Calculated properties

Rb3AgO2 in Ibam was studied in r²SCAN+rVV10, where its magnetization M equals 0.00 Bohr magnetons per atom.